* La2AlFeO6 [Fm-3m, No. 225], 1:1 superlattice: r²SCAN (remark: doubtful: the result may owe much to the strain of another method's geometry) net magnetic moment μ 0.50 μB per atom
* Cs3RbSn4Bi2Sb2 [Cm], 1 + 1 superlattice: MACE-MPA-0 (machine-learned potential) bulk modulus 17 GPa
* BaCa2Zn2CdIn [R3m, No. 160], 1:1 superlattice: r²SCAN heat of formation -0.33 eV atom⁻¹
* Tl2Ag2SeS [P21/m, No. 11], 2:2 superlattice: r²SCAN hole effective mass m_h* harmonically averaged over directions 0.646 m_0, median optical transition energy 3.303 eV
* Ge2Po2TeS [P-1, No. 2], 2:2 superlattice: r²SCAN+rVV10 (remark: doubtful: it includes the strain energy of another functional's geometry) heat of formation -0.02 eV atom⁻¹
* MnFeCo [Cmmm, No. 65], 1:1 superlattice: MEAM (force field) bulk modulus 183 GPa
* TaMoC2 [P-6m2, No. 187], 2:2 superlattice: MS-PBEl mean density of states in a window of roughly ±0.4 eV centred on E_F 0.469 states/eV per atom
* AuCuCoSn [Pmmm, No. 47]: OFR2 mean density of states in a window of roughly ±0.4 eV centred on E_F 0.616 states/eV per atom
* CaPb2Te3 [Immm]: SevenNet-0 (machine-learned potential) heat of formation -0.83 eV atom⁻¹
* ordered AgBr0.5I0.5, 2D sheet, two monolayers stacked with a 180° twist, iodine above bromine: rev-vdW-DF2 adhesion energy between the two layers 0.134 J/m²
* Fe3AlSiGe [Pmma, No. 51], 2:2 superlattice: r²SCAN mean density of states in a window of roughly ±0.4 eV centred on E_F 0.576 states/eV per atom
* V4MoWMnFe [Pmm2, No. 25], 1:1 superlattice: PBEsol calculated E_g 0.00 eV
* W2Pt2AlCu [P21/m, No. 11], 2:2 superlattice: LDA mean density of states in a window of roughly ±0.4 eV centred on E_F 0.538 states/eV per atom
* TaS2, 2D sheet: rev-vdW-DF2 calculated E_g 0.00 eV
* NiTe, sheet, two layers, turned 180°, Te over a deeper Te: vdW-DF2 mean density of states in a window of roughly ±0.2 eV centred on E_F 0.989 states/eV per atom, adhesion energy between the two layers 0.433 J/m²
* IrSnS [P21/c, No. 14]: HSE06 calculated E_g 1.10 eV